First-principles data

P63/mmc LaSeF(0001) on P63/mmc YSF(0001), fit 3 | r2SCAN+rVV10 | work of separation W_sep 1.61 J m⁻² | shortest nearest-neighbour distance across the interface 2.25 Å | interface dipole potential -2.71 eV